With PBEsol, we obtain for TaAu5 [C2/m] a cell volume per atom of 17 A^3/atom.

With rigid-ion Morse (force field), we obtain for strontium scandate [Ama2] ((010) in-plane biaxial strain of +0.5%) a cell volume per atom of 18 A^3/atom.